First-principles data

LDA predicts that SrCaNH (space group Imma) has a compression modulus of 58 GPa.

PET-OMat-S (machine-learned potential) gives Ca4Ag2AuBi (space group R-3m) a compression modulus of 37 GPa.